C4Si4SnTa in P3m1, no. 156 | PBEsol | density 5.962 g/cc | ⟨dNN⟩ 1.970 Å | cell parameter a 3.109 Å | unit cell dimension c 15.30 Å | mean distance d_avg of the 3 nearest atoms from the Ta site 2.639 Å
KSnH (potassium tin hydride) in Ama2, no. 40 | HSE06 | calculated direct band gap 0.948 eV
NaLaSn2O6 (sodium lanthanum tin oxide) in R3, no. 146 | PBEsol | harmonic average of the effective mass of holes over crystal directions 1.688 mₑ
Zn3CdS2Se2 in Cm | GLLB-SC | harmonic average of the effective mass of holes over crystal directions 0.419 mₑ
Ti-Nb-Mo-Al compound TiNbMoAl in P4mm, no. 99 | SevenNet-0 (machine-learned potential) | mean atomic volume 16 Å^3/atom
S5SeZn6 in P3m1, no. 156 | PBEsol+D3(BJ) (remark: doubtful: it includes the strain energy of another functional's geometry) | enthalpy of formation -0.8 eV atom⁻¹
Ru-Sn compound RuSn2 in I4/mcm, no. 140, -2% biaxial strain in the (110) plane | r2SCAN | N(E) within ~0.2 eV of EF 0.628 states/eV per atom | strain energy 13.15 meV per atom | ⟨σ∥⟩ (tension positive) -5.550 GPa
Rb2NaInI4 (rubidium sodium indium iodide) in P2/m, no. 10, +1.5% biaxial strain in the (100) plane | r²SCAN+D3(BJ)-ATM | mean clamped-ion dielectric constant 3.377 | directionally averaged long-wavelength refractive index 1.838
AuGeTe4 in C2/m, no. 12, -1.2% biaxial strain in the (010) plane | PBEsol | N(E) within ~0.2 eV of EF 0.530 states/eV per atom | strain energy 2.194 meV per atom | ⟨σ∥⟩ (tension positive) -1.181 GPa
CuSSeY in Cmm2, no. 35 | DD-r²SCANH | calculated electronic band gap 2.1 eV
HfZr3Pt2 in P4mm | HISS | N(E) within ~0.2 eV of EF 0.400 states/eV per atom
LiNi2P2 (lithium nickel phosphide) in I4/mmm, no. 139, +4.5% biaxial strain in the (001) plane | SG4 | wavenumber of the lowest-lying optical phonon at the Brillouin zone centre (negative if imaginary) 123.2 1/cm